Compound & Space group & Functional & Lowest zone-centre optic mode frequency (negative when imaginary) [1/cm] \\
\hline
WMoO6 & P4mm & vdW-DF-cx & -126.6 \\